Computed values

r2SCAN+rVV10 gives MoBr4 in C2/m, no. 12 a smallest first-neighbour distance of bromine of 2.459 Å and a first-shell Br bond distance (max.) of 2.652 Å.